First-principles data

| Crystal | System | Method | Remark | Harmonic Gibbs free energy of adsorption at 10 Pa and 200 °C [eV] | Harmonic Gibbs free energy of adsorption at 10 Pa and 300 °C [eV] | Harmonic Gibbs free energy of adsorption at 10 Pa and 400 °C [eV] |
|---|---|---|---|---|---|---|
| CH₃(ads) on TiSi₂(021) (C49 structure, Si termination, a < c < b) | - | RPBE//rev-vdW-DF2 | the same calculation in rev-vdW-DF2 missed its lab check on binding energies | -0.89 | -0.65 | -0.41 |
| Si-terminated hexagonal MoSi₂(10-11) with adsorbed Mo(CO)₆ | - | r²SCAN+rVV10//rev-vdW-DF2 | the same calculation in rev-vdW-DF2 missed its lab check on binding energies | 0.79 | 1.04 | 1.28 |
| chd adsorbed on Mo(110) | chd: 1,3-cyclohexadiene | r²SCAN+rVV10//rev-vdW-DF2 | the same calculation in rev-vdW-DF2 missed its lab check on binding energies | -1.76 | -1.48 | -1.19 |
| CH₃N(CH₃)CH₂C(CH₃)O on Ni-terminated delta-Ni₂Si(100) (axes b < a < c) | - | rev-vdW-DF2 | this method missed its lab check on binding energies | -0.43 | -0.11 | 0.20 |
| CF₃CHO adsorbate on Ru(0001) | - | optB88-vdW//rev-vdW-DF2 | the same calculation in rev-vdW-DF2 missed its lab check on binding energies | -0.21 | 0.08 | 0.36 |
| SiH3N(C(CH3)(NCH3))(CH3) adsorbed on Ru/Si-terminated CsCl-type RuSi(110) | - | rev-vdW-DF2 | this method missed its lab check on binding energies; some starts fell apart, so it may be short-lived | -0.76 | -0.44 | -0.13 |
| HCN surface species on ScSi(010) with Sc and Si in the topmost layer (axis lengths c < a < b) | - | RPBE//rev-vdW-DF2 | the same calculation in rev-vdW-DF2 missed its lab check on binding energies | -0.10 | 0.15 | 0.39 |
| adsorbed SiF₃N(CH₃)₂ on Si-terminated NbSi₂(10-12) | - | optB88-vdW//rev-vdW-DF2 | the same calculation in rev-vdW-DF2 missed its lab check on binding energies | 0.67 | 0.94 | 1.20 |
| adsorbed cyclo[CH₂CH₂CH₂CH₂CHCH] on the Si-terminated tetragonal WSi₂(112) surface | - | rev-vdW-DF2 | this method missed its lab check on binding energies | 0.03 | 0.31 | 0.59 |
| CH₃ bound to the Si-terminated (210) face of TiSi (unit cell with b < c < a) | - | rev-vdW-DF2 | this method missed its lab check on binding energies | -0.78 | -0.53 | -0.28 |
| Si-terminated IrSi(011) with adsorbed cyclo[C(CH₂CH₃)(SiCl₃)CHCHCHCH] (axes b < a < c) | - | optB88-vdW//rev-vdW-DF2 | the same calculation in rev-vdW-DF2 missed its lab check on binding energies | -0.25 | 0.08 | 0.40 |
| adsorbed CH₃CCH on Al-terminated RuAl(100) | - | rev-vdW-DF2 | this method missed its lab check on binding energies; the program warned about an electronic state | -0.40 | -0.14 | 0.11 |